Computed values

crystal, symmetry, system, functional, remark, electron affinity [eV], lab value
CdHgSTe (11-20), R3m, 8.7 Å slab, DFT-PBEsol, -, 4.45, -
thortveitite-type manganese pyrovanadate (110), -, 10.2 Å slab, DFT-PBE, -, 4.80, "Mn2V2O7 (phase not stated): electron affinity 3.9 eV (intrinsically n-doped film, UPS and optical gap)"
ordered Sb₂S₁.₅Te₁.₅, Cm, "free-standing 2D crystal, 2-layer", vdW-DF-C09, doubtful, 4.14, -
Hg5Se2Te3, R3m, "(11-20) surface, 4.5 Å film", DFT-PBEsol, -, 3.93, -
ordered PbS₀.₆Se₀.₄ (11-20), R-3m, 8.5 Å slab, DFT (LDA), -, 3.74, -
ordered Sn₀.₅Ge₀.₅ (0001), R-3m, H-terminated 21.2 Å slab, DFT-PBE, -, 4.31, -
Hf2SSe3, C2/m, "sheet, 1 layer", DFT (r2SCAN), -, 5.05, -
Ge₂ScSbTe₅ (010), Cm, 8.9 Å slab, DFT (r2SCAN), -, 4.42, -
ZrGeO4, Cmmm, "(100) surface, 6.5 Å film", DFT-PBEsol, -, 6.23, -
AlSc2N3, Immm, "(001) surface, 13.9 Å film", DFT-PBE, -, 2.71, -
KLaC2O6, Pmn21, "(100) surface, 10.2 Å film", DFT-PBE, -, 2.32, -
Ga₃PSb₂ (010), Imm2, 19.0 Å slab, hybrid DFT (HSE06), "doubtful: the step to a band edge, which was taken from another method's bands, may not hold here", 4.00, -